According to HSE06 on r2SCAN geometries, an In atom (bonded to 6 O at 2.07 to 2.30 Å) in amorphous In-Ga-Zn-O (In:Ga:Zn = 5:1:3) (pristine, quenched model 2) (remark: such values missed their lab check, which had only other elements; a learned potential made the glass) has a quadrupole coupling C_Q of ¹¹⁵In of -218 MHz.